Crystal & Space group & Case & Functional & Remark & Result & experiment \\
\hline
LiMgIrAl & R-3m & - & r2SCAN meta-GGA & - & computed E$_{g}$ 0.00 eV & - \\
Ag$_{2}$AsK & P4/nmm, no. 129 & gap: own, wavelength: 589, thickness: 500 & r²SCAN with independent particles and r²SCAN's gap, where absorption reaches 1 per μm & by direct transitions alone, 0.07 eV above the indirect gap & E(α = 1 μm⁻¹) 1.15 eV & - \\
Ba$_{3}$Bi$_{2}$Pd$_{2}$S & P6$_{3}$/mmc, no. 194 & - & r2SCAN meta-GGA & - & magnetic moment 0.00 μ_B/atom & - \\
Tl$_{2}$SiF$_{6}$ (thallium hexafluorosilicate) & Fm$\bar{3}$m, no. 225 & gap: HSE06, wavelength: 589, thickness: 500 & r²SCAN with independent particles and HSE06's gap, at 589 nm & - & refractive index at 589 nm (for photon energies below the direct gap) 1.66; double refraction at 589 nm (if that is longer than the direct-gap wavelength) 0.000 & - \\
Ga$_{2}$S (gallium(I) sulfide) & P$\bar{3}$m1, no. 164 & - & r²SCAN+rVV10 & - & heat of formation -0.27 eV atom⁻¹ & - \\
O$_{3}$Rb$_{2}$Sn$_{2}$ & R$\bar{3}$m, no. 166 & - & r²SCAN+rVV10 & - & heat of formation -1.62 eV atom⁻¹ & - \\
PdS (palladium sulfide) & P4$_{2}$/mmc, no. 131 & - & HSE06 hybrid DFT & - & computed E$_{g}$ 0.97 eV & PdS (P42/m): band gap 1.6 eV \\
BaPbO3 & Imma & - & r2SCAN meta-GGA & - & magnetic moment 0.00 μ_B/atom & - \\